Simulation summary

Q: What does AM05 give for La3FeAl2O9 [Cmmm] (-1.6% uniaxial strain along [010])?
A: The net moment is 0.28 μB/atom.